Calculated properties

crystal & symmetry & case & functional & result \\
\hline
monoclinic CoFe4 & C2/m & - & DFT (PBEsol) & lattice parameter a 11.54 Å; lattice parameter b 3.958 Å; c-axis lattice parameter 2.427 Å; density 8.543 g/cm³; average nearest-neighbor distance 2.418 Å; angle β between the conventional lattice vectors a and c 98.03 deg \\
Mo3VS8 & P-6m2 & +1.5% biaxial strain in the (0001) plane & HSE06+D3(BJ) & net magnetic moment μ 0.08 μ_B/atom \\
hexagonal PdCrP & P-62m & spins parallel & DFT (r2SCAN) & average volume per atom 14.2 A^3/atom \\
orthorhombic Ni3Sr4Sb & Pmm2 & - & MACE-MPA-0 (machine-learned potential) & bulk modulus K 31 GPa \\